Simulation summary

## the product complex of the gas-phase ligand exchange Ga(CH3)3 + BCl3 → Ga(CH3)2Cl + BCl2CH3, singlet
r2SCAN-D4//ωB97X-D3(BJ) results
remark: not checked against measurements
enthalpy relative to the separated reactants at 298 K: -131.1 kJ/mol

## pre-abstraction complex for WO2Cl2 + CH3 → WO2Cl + CH3Cl (gas phase), spin-1/2 state
r2SCAN-D4//ωB97X-D3(BJ) results
remark: not checked against measurements; strong spin-orbit coupling is left out
enthalpy relative to the separated reactants at 298 K: -6.1 kJ/mol

## product complex of the gas-phase reaction Hf(CH3O)3Cp + HOSiH2OSiH2OH → Hf(OSiH2OSiH2OH)(CH3O)2Cp + CH3OH, singlet; second reactant: a molecular model of a pair of neighbouring silanols; surface modeled: silica
PW6B95-D3(BJ)//ωB97X-D3(BJ) results
remark: not checked against measurements
enthalpy relative to the separated reactants at 298 K: -98.2 kJ/mol

## the reactant complex of the gas-phase abstraction TaF5 + H → TaF4 + HF, doublet
r2SCAN-D4//ωB97X-D3(BJ) results
remark: not checked against measurements; strong spin-orbit coupling is left out
enthalpy relative to the separated reactants at 298 K: 0.3 kJ/mol

## the product complex of the gas-phase reaction RuO4 + Si(NH2)3 → RuO3 + Si(O)(NH2)3, doublet; second reactant: a molecular model of a K centre, which is a threefold Si with an unpaired electron; surface modeled: silicon nitride
PW6B95-D3(BJ)//ωB97X-D3(BJ) results
remark: not checked against measurements
enthalpy relative to the separated reactants at 298 K: -393.1 kJ/mol

## the reactant complex of the gas-phase abstraction SiH3N(CH3)2 + Cl → SiH2N(CH3)2 + HCl, doublet
PW6B95-D3(BJ)//ωB97X-D3(BJ) results
remark: not checked against measurements
enthalpy relative to the separated reactants at 298 K: -93.5 kJ/mol

## entrance-channel complex of the gas-phase MoO2I2 + N2H4 → MoO(NH2NH)(OH)I2 addition, singlet spin state
PW6B95-D3(BJ)//ωB97X-D3(BJ) results
remark: not checked against measurements
enthalpy relative to the separated reactants at 298 K: -72.7 kJ/mol

## prereaction complex for the insertion AlH(CH3)2(g) + SiH2(g) → Al(SiH3)(CH3)2(g), singlet spin state
PW6B95-D3(BJ)//ωB97X-D3(BJ) results
remark: not checked against measurements
enthalpy relative to the separated reactants at 298 K: -151.9 kJ/mol

## pre-reaction complex of the gas-phase oxidative addition W(CO)5 + H2O → WH(OH)(CO)5, singlet spin state
PW6B95-D3(BJ)//ωB97X-D3(BJ) results
remark: not checked against measurements
enthalpy relative to the separated reactants at 298 K: -83.0 kJ/mol

## an intermediate of the gas-phase ligand exchange NiCp2 + AlH3 → NiHCp + AlH2Cp, triplet, with both the old and the new bonds
PBE0-D3(BJ)//ωB97X-D3(BJ) results
remark: not checked against measurements
enthalpy relative to the separated reactants at 298 K: -66.9 kJ/mol

## intermediate of the gas-phase ligand exchange Ir(acac)(CO)2 + SiH2Cl2 → IrH(CO)2 + SiHCl2OC(CH3)(CHC(CH3)(O)), singlet, whose only reacting bonds are the old Ir-O and the new Ir-H, off the path; acac: acetylacetonate
r2SCAN-D4//ωB97X-D3(BJ) results
remark: not checked against measurements
enthalpy relative to the separated reactants at 298 K: -48.0 kJ/mol

## reactant complex (RC) for the ligand-exchange reaction NbI5 + AlCl3 → NbClI4 + AlCl2I in the gas phase, singlet spin state
r2SCAN-D4//ωB97X-D3(BJ) results
remark: not checked against measurements
enthalpy relative to the separated reactants at 298 K: -56.2 kJ/mol